{"compound": "MoCl4 adsorbed on Si-terminated tetragonal MoSi2(112) precovered with 4.0 N(CH3)2 per nm²", "system": "1.24 nm² cell", "method": "rev-vdW-DF2", "remark": "the surface itself rearranges; a bond is so stretched that an adsorbate may be little more than its pieces; the layer rearranges into a higher form than its reference, and a lower one may exist; an adsorbed state may be short-lived", "net Bader charge on the adsorbate [e]": -1.46, "work function change on adsorption [eV]": 0.54, "highest harmonic wavenumber of the adsorbate [cm-1]": 352}
{"compound": "MeOH adsorbed on fluorinated rutile GeO2(110), with 5.6 terminal F and 5.6 bridging F per nm²", "system": "coverage 0.93 per nm², intact", "method": "r²SCAN+rVV10", "remark": "the gap nearly closes, so it's sensitive to the cell and method", "net Bader charge on the adsorbate [e]": 0.04, "vacuum level shift on adsorption [eV]": -0.30}